Simulation summary

compound  system  functional  remark  electric quadrupole coupling constant C_Q of the O-17 nucleus [MHz]  quadrupole asymmetry parameter η
a-InGaO (In:Ga = 1:5)  O atom (bonded to 3 Ga; 3.57 Å from the defect) at interstitial H (charge -1; as H on metal; nearest metals Ga at 1.6 Å, Ga at 2.3 Å, Ga at 2.4 Å, Ga at 2.8 Å and Ga at 3.0 Å)  r2SCAN  such values missed their lab check; a learned potential made the glass; usually not the lowest form at this charge  4.93  0.53